First-principles data

At the DFT-r2SCAN level, Nb diffusion along the Σ17 (530)[001] symmetric tilt grain boundary in bcc Mo (remark: this method missed its lab check) shows a Nb–V pair migration energy along [001] (Mo sites) of 2.04 eV, a Nb–V pair migration energy along [3-50] (Mo sites) of 2.04 eV and an Em of the Nb interstitial/interstitialcy along [001] of 1.52 eV.